LAK predicts that Mn2FeNi3 [Cmmm] has a total magnetic moment per atom of 1.89 μ_B/atom.